DFT results

We ran r²SCAN on r²SCAN+rVV10 geometries on a Cl atom (bonded to Hf of the surface; accepting an H bond from O) of reacted SiMeCl3 (split into CH3Cl2Si (on Hf and O) and Cl (on Hf)) on hydroxylated monoclinic HfO2(-111) surface (2.3 terminal OH/nm², 2.3 bridging OH/nm²) (coverage 0.76 per nm²) (remark: other products may be lower) and found that its ground-state QTAIM charge of Cl is -0.70 e, its Q_Bader of Cl (final state, incl. core-hole charge) is 0.05 e and its extra electrons in the adsorbate's Bader volumes with the core hole relative to the ground state (overestimate of charge transfer) is 0.22.